DFT (LDA) run on Ni5In (Cmmm), (100) surface, 3.6 Å film finished: net magnetic moment = 0.36 μB/atom
DFT-PBEsol run on CoFe₃Mn₆Ni₂ (Cm) finished: net magnetic moment = 0.05 μB/atom